DFT results

HSE06 with spin-orbit coupling gives BaIn2Sb2 (space group P-6m2, No. 187) a HSE06 band gap including spin–orbit coupling of 0.09 eV and an E_inv (HSE06, negative for inverted bands) of -0.16 eV.